First-principles data

SevenNet-l3i5 (machine-learned potential) run on Hf2PbSi3N8 (Pm) finished: maximum phonon frequency at Γ (simulation cell) = 925.9 cm-1
DFT (PBEsol) run on TiSnO4 (P63mc) finished: maximum phonon frequency at Γ (simulation cell) = 973.0 cm-1
MACE-MPA-0 (machine-learned potential) run on Ti2GeO6 (C222) finished: maximum phonon frequency at Γ (simulation cell) = 925.1 cm-1
DFT (PBE) run on Mg3BeO4 (Cm) finished: maximum phonon frequency at Γ (simulation cell) = 690.8 cm-1
GFN1-xTB (tight binding) run on Al3GaAs4 (P-43m) finished: maximum phonon frequency at Γ (simulation cell) = 339.5 cm-1, formation energy referenced to the F-43m phases of GaAs and AlAs = -22.57 meV per atom
MACE-MPA-0 (machine-learned potential) run on WNbV2O8 (Pmmm) (remark: doubtful: it relaxed to a cell whose proportions differ from the given one's by over 8%) finished: maximum phonon frequency at Γ (simulation cell) = 651.3 cm-1, formation energy referenced to the Pmmm phases of WV3O8 and WNb3O8 = -39.47 meV per atom
DFT (PBEsol) run on Ba4CdSnAs4 (Cm) finished: maximum phonon frequency at Γ (simulation cell) = 191.0 cm-1
MACE-MPA-0 (machine-learned potential) run on Sc4In2AlGaN8 (Fmm2) finished: maximum phonon frequency at Γ (simulation cell) = 601.7 cm-1, formation energy referenced to the Pmm2 phases of Sc2InAlN4 and Sc2InGaN4 = -1.293 meV per atom
MACE-MPA-0 (machine-learned potential) run on LaTi2BiO6 (Pmm2) finished: maximum phonon frequency at Γ (simulation cell) = 684.6 cm-1
MACE-MPA-0 (machine-learned potential) run on Cd4Se3S (P-43m) finished: maximum phonon frequency at Γ (simulation cell) = 229.3 cm-1, formation energy referenced to the F-43m phases of CdSe and CdS = 3.127 meV per atom
MACE-MPA-0 (machine-learned potential) run on Zn4S3O (P-43m) finished: maximum phonon frequency at Γ (simulation cell) = 380.4 cm-1, formation energy referenced to the F-43m phases of ZnO and ZnS = 63.58 meV per atom